DFT results

crystal & theory & nearest Zr neighbor distance at the minimum-energy binding site [Å] & Δz from the clean surface's topmost atom, at the most stable binding site [Å] & abs(ms) of the adatom from Hirshfeld partitioning, lowest-energy adsorption site [Bohr magnetons] \\
\hline
isolated Mg adatom on Zr(0001) & DFT (PBEsol) & 3.04 & 2.35 & 0.00 \\